Simulation summary

Crystal & Space group & Case & Functional & Remark & Defect formation energy [eV] \\
\hline
cubic ScN & - & neutral H_i defect, supercell size: 32 atoms, chemical potential limit: Sc-rich & PET-OMat-S (machine-learned potential) & - & 0.9 \\
ordered Ge0.9375Si0.0625 & Pm & neutral V_Ge defect (site 1 of 15), supercell size: 32 atoms, chemical potential limit: Si-rich & PBEsol & doubtful & 2.1 \\
cubic Co3O4 & - & neutral V_O defect, supercell size: 28 atoms, chemical potential limit: O-rich & PBEsol & - & 3.6 \\
2H delafossite CuGaO2 & - & neutral V_Cu defect, supercell size: 32 atoms, reference: pure elements & LDA & doubtful: it includes the strain energy of another functional's geometry & 1.3 \\